DFT results

formula, space group, theory, remark, BeInAlSe₄–BeInAlTe₄ mixing energy (I-4 endmembers as reference) [meV/atom]
AlInBeTe₂Se₂, C2, rVV10, doubtful: it includes the strain energy of another functional's geometry, 12.96